DFT results

r2SCAN meta-GGA gives intermetallic Pd5Sn in Cmme a N_4d(E_F) of Pd in states/(eV·Pd atom) of 0.45, a N_5s(E_F) of Sn in states/(eV·Sn atom) of 0.088 and a N_5p(E_F) of Sn in states/(eV·Sn atom) of 0.23.
r2SCAN meta-GGA gives thallium manganese protactinium sulfide (Tl2MnPaS4) in P2/m a mean atomic volume of 25.0 Å³ per atom.
r2SCAN+rVV10 gives La4N2SeS2 in C2/m an E_hull of 95 meV per atom, an energy of cohesion of 6.04 eV/atom and a mass per unit volume of 5.40 g/cc.
r2SCAN meta-GGA predicts that PtInTeO6 in P42nm has a reflectivity for light of wavelength 450 nm of 19 %, a reflectivity for light of wavelength 550 nm of 17 %, a reflectivity for light of wavelength 633 nm of 17 % and a reflectivity for light of wavelength 650 nm of 16 %.
r2SCAN meta-GGA gives zirconium nickel phosphide (ZrNi5P) in P4/mmm (remark: metallic, and in good metals electrons carry most of the heat) a B/G of 3.03, a longitudinal acoustic velocity of 5.87 km s⁻¹, a transverse speed of sound of 2.81 km s⁻¹, an average acoustic velocity of 3.16 km s⁻¹, a Θ_D of 406 K and a minimal lattice thermal conductivity (k_min) of 1.2 W/(m·K).
r2SCAN meta-GGA gives Zr2CoNi6 in C2/m an elastic constant C46 of 16.9 GPa.
r2SCAN+U gives potassium thallium uranium bromide (K2TlUBr6) in C2/m a m_h* along b of 15 m_e and a hole effective mass along c of 19 m_e.
r2SCAN meta-GGA predicts that NbSbO4 in Cm has a mean Bader basin volume V_Bader of Nb of 9.7 Å3, a mean Bader basin volume V_Bader of Sb of 20.8 Å3 and a mean Bader basin volume V_Bader of O of 15.2 Å3.